DFT results

Formula & Space group & System & Theory & Remark & Result \\
\hline
orthorhombic Ti2CaO4 & Cmcm, #63 & substitutional Mn on the Ti site, site fraction 1/12 & r2SCAN & - & a-axis lattice constant 3.078 Å; cell parameter along the b axis 9.764 Å; lattice constant c 10.05 Å; ⟨d_NN⟩ (dopant site, 6-fold coordination) 2.155 Å; volume change per atom 1.049 % \\
Ba4Pb2Bi5 & P2/m & - & SG4 & doubtful: it includes the strain energy of another functional's geometry & heat of formation -0.64 eV per atom \\
YScRhPt & P4mm & (110) surface, 11.7 Å film & HSE06 & - & calculated VBM–CBM gap 0.00 eV \\
Ir8Co & I4/mmm & - & r2SCAN & - & density of states within about 0.2 eV of the Fermi energy 0.961 states/eV per atom; VRH shear modulus G 224.7 GPa; Hill-averaged Young's modulus 559.6 GPa; C11 688.3 GPa; C12 165.8 GPa; C13 245.0 GPa \\
MnYGe & - & (001) surface slab, thickness: approx. 14 Å, indexing: ordered cell, substitution: La for outermost Y & HSE06 & - & density of states within about 0.2 eV of the Fermi energy 0.327 states/eV per atom; spin polarization near the Fermi level -5.12 %; largest single-site spin moment (m_max) 3.906 μ_B \\
trigonal Ni2RhTe6 & P-31m, #162 & (10-10) surface plane, slab thickness = 5.8 Å & HSE06 & - & workfunction 5.31 eV \\
triclinic GaIn3PAs3 & P1, #1 & substitutional Ge on the As site (next to 4 In), site fraction 1/12 & PBEsol & - & energy of substitution 1.24 eV \\
tetragonal NiCo4PdCu2 & P4/mmm, #123 & - & PBEsol+DMFT & - & largest paramagnetic-state d-shell local moment at long times 1.378 μ_B; maximum instantaneous local moment of a d shell 1.781 μ_B; mass enhancement factor 4.436 \\